Simulation summary

Formula & Space group & System & Theory & Remark & Surface energy γ [J m⁻²] \\
\hline
hexagonal HfTiGe(10$\bar{1}$0) surface & P$\bar{6}$2m & film 12.1 angstroms in thickness & BEEF-vdW & doubtful: it includes the strain energy of another functional's geometry & 2.3 \\
orthorhombic Ga$_{3}$NAsSb(100) surface & Imm2 & film 7.5 angstroms in thickness & PET-OMat-S (machine-learned potential) & - & 0.3 \\
rhombohedral ZnGa$_{4}$As$_{4}$S(11$\bar{2}$0) surface & R3m & film 6.0 angstroms in thickness & PBEsol & - & 0.7 \\
orthorhombic MgHg$_{2}$S$_{3}$(100) surface & Cmc2$_{1}$ & film 18.4 angstroms in thickness & r2SCAN+rVV10+SOC & doubtful: it includes the strain energy of another functional's geometry & 0.3 \\
triclinic CsSnS$_{3}$(110) surface & P$\bar{1}$ & film 14.4 angstroms in thickness & r2SCAN+rVV10+SOC & doubtful: it includes the strain energy of another functional's geometry & 0.2 \\
BaPdZn2 & Cmcm & (001) surface, 11.3 Å film & r²SCAN & - & 0.7 \\
CdHgOSe & Pca21 & (100) surface, 6.7 Å film & r²SCAN & - & 0.3 \\
tetragonal HfCo$_{2}$Ga$_{5}$(100) surface & I4/mmm & film 3.9 angstroms in thickness & PBEsol & - & 1.8 \\
monoclinic Sr$_{4}$GaBi(001) surface & C2/c & film 12.3 angstroms in thickness & HSE06 & doubtful: it includes the strain energy of another functional's geometry & 0.4 \\
rhombohedral Co$_{3}$Ni$_{2}$(0001) surface & R$\bar{3}$m & film 10.0 angstroms in thickness & MACE-MPA-0 (machine-learned potential) & - & 1.9 \\
orthorhombic V$_{3}$B$_{3}$C(001) surface & Cmcm & film 5.9 angstroms in thickness & HSEsol & doubtful: it includes the strain energy of another functional's geometry & 4.0 \\
orthorhombic CuZn$_{3}$Ga(010) surface & Cmcm & film 11.5 angstroms in thickness & HSE06 & doubtful: it includes the strain energy of another functional's geometry & 1.0 \\